Computed values

1. a-InGaZnO$_4$ cooled at a rate of 270 × 10¹² K/s, In atom (bonded to 5 O; 3.45 Å from the defect) at interstitial H (charge -1; as H on metal; nearest metals Zn at 1.6 Å, Ga at 2.4 Å, Ga at 2.6 Å, Zn at 3.3 Å and Zn at 3.4 Å): LAK on r2SCAN geometries (remark: such values missed their lab check, which had only other elements; a learned potential made the glass; usually not the lowest form at this charge; includes a lasting rearrangement of the glass) ¹¹⁵In NQCC (C_Q) 334 MHz